Computed values

We ran PBE+D3(BJ) on an atomically thin sheet of SnS2 (two monolayers stacked with a 180° twist, sulfur above tin) and found that its E_vac − E_VBM is 6.74 eV.
When an atomically thin sheet of MoTe2 (two monolayers stacked with a 180° twist, tellurium above molybdenum) is calculated with DFT (LDA), the E_vac − E_VBM is 5.01 eV.
When an atomically thin sheet of InGaSe2 (two monolayers stacked with a 180° twist, selenium above indium) is calculated with DFT-HSE06 (remark: doubtful), the E_vac − E_VBM is 6.18 eV.
When an atomically thin sheet of NiBr2 is calculated with DFT-HSE06, the E_vac − E_VBM is 7.19 eV.